Calculated properties

[r2SCAN] MnCo2Sn (space group No. 225), cobalt-site gallium, 6.25% Ga substitution: density of states within about 0.4 eV of the Fermi level = 0.382 states/eV per atom, spin polarisation near the Fermi level = 13.97 %, net spin moment of the cell = 44.21 μB, largest spin moment on one atom = 3.560 μB
[TM] Ti2Mo (space group No. 139) (remark: doubtful: it includes the strain energy of another functional's geometry): formation energy = -0.04 eV per atom